DFT results

Within r²SCAN, Fe5Al3B2 (P4/mbm) is found to have a maximum sphere-projected spin moment of 1.86 μB and a stabilization energy of the best altermagnetic state over the best competing magnetic state of -94 meV per magnetic atom.
AgBiS2 (R-3m) was studied in r2SCAN shifted to the HSE06 gap + spin-orbit coupling, where its n_∞ equals 4.09, its high-frequency dielectric constant equals 16.7, its refractive index at 589 nm equals 5.05, its double refraction at long wavelengths equals 0.263, its Δn(589 nm) equals 0.340 and its direct absorption onset at α = 1 μm⁻¹ equals 1.37 eV.
Within r2SCAN shifted to the HSE06 gap, K2PbGeO4 (Pmn21) is found to have a n_∞ of 1.82, a high-frequency dielectric constant of 3.32, a refractive index at 589 nm of 1.87, a double refraction at long wavelengths of 0.054, a Δn(589 nm) of 0.069 and an Abbe value of 23.
Within r²SCAN, Ca2AuIn8 (P4/mmm) is found to have a number of electrons in occupied 5d states per Au atom of 9.5, a centroid of the occupied Au 5d PDOS (E_F = 0) of -5.50 eV, a number of electrons in occupied 5s states per In atom of 1.3, a centroid of the occupied In 5s PDOS (E_F = 0) of -5.29 eV, a number of electrons in occupied 5p states per In atom of 2.1 and a centroid of the occupied In 5p PDOS (E_F = 0) of -3.06 eV.